amorphous indium gallium oxide with an atomic In:Ga ratio of 1:5, Ga atom (bonded to 4 O; to 5 O without the defect; 2.16 Å from the defect) at an O vacancy (charge +2; the missing O was bonded to 3 Ga; nearest metals Ga at 1.9 Å, Ga at 2.2 Å, Ga at 2.8 Å, Ga at 3.0 Å and Ga at 3.3 Å) by HSE06 on r²SCAN geometries (remark: such values missed their lab check; a learned potential made the glass; includes a lasting rearrangement of the glass) → ⁷¹Ga quadrupolar coupling constant C_Q -16.0 MHz